{"formula": "Ga-Zn-O in the amorphous phase (Ga:Zn at. ratio 2:1)", "case": "O atom (bonded to 2 Ga and 1 Zn; 3.17 Å from the defect) at an O vacancy (charge +2; the missing O was bonded to 3 Ga; nearest metals Ga at 1.7 Å, Ga at 1.9 Å, Ga at 2.5 Å, Ga at 3.3 Å and Zn at 3.3 Å)", "xc": "HSE06 on r2SCAN geometries", "remark": "such values missed their lab check; a learned potential made the glass; includes a lasting rearrangement of the glass", "C_Q(¹⁷O) [MHz]": 6.13}
{"formula": "NiSi2", "sg": "Fm-3m", "case": "Au migration by the interstitial mechanism", "xc": "PBEsol on r2SCAN geometries", "remark": "not checked against measurements", "E_m (3D) [eV]": 1.78, "solution energy at the highest saddle point, relative to bulk Au [eV]": 4.99}